Simulation summary

Formula, System, Method, Remark, "Common logarithm of the equilibrium monomer content at 100 °C, as a fraction of formula units", "Common logarithm of the equilibrium monomer content at 200 °C, as a fraction of formula units", "Common logarithm of the equilibrium monomer content at 300 °C, as a fraction of formula units", "Common logarithm of the equilibrium monomer content at 400 °C, as a fraction of formula units"
gaseous NbF5, 10 Pa in N2 diluent (100 Pa), CCSD(T)//PBE0-D3(BJ), not checked against measurements, -1.6, 0.0, 0.0, 0.0
gaseous Sc(N(CH3)2)3, 10 Pa in N2 diluent (100 Pa), ωB97M(2)//PBE0-D3(BJ), not checked against measurements, -11.6, -7.7, -5.2, -3.4
gaseous Al(CH3CH2CH2CH2)(CH3)2, 10 Pa in N2 diluent (100 Pa), CCSD(T)//PBE0-D3(BJ), not checked against measurements, 0.0, 0.0, 0.0, 0.0
gaseous NbBr5, 10 Pa in N2 diluent (100 Pa), ωB97M(2)//PBE0-D3(BJ), not checked against measurements, 0.0, 0.0, 0.0, 0.0
gaseous AlCl3, 10 Pa in N2 diluent (100 Pa), r²SCAN-D4//PBE0-D3(BJ), not checked against measurements, -2.9, -0.9, 0.0, 0.0
gaseous WOCl4, 10 Pa in N2 diluent (100 Pa), PBE0-D3(BJ), not checked against measurements, 0.0, 0.0, 0.0, 0.0
gaseous MoO2I2, 10 Pa in N2 diluent (100 Pa), r²SCAN-D4//PBE0-D3(BJ), not checked against measurements, 0.0, 0.0, 0.0, 0.0
gaseous RhCl(PF3)2, 10 Pa in 100 Pa of N2, ωB97M-V//PBE0-D3(BJ), not checked against measurements, -9.6, -6.0, -3.8, -2.2